At the PBEsol level, the (201) face of Ti2Al3 [C2/m] shows a work function of 4.39 eV.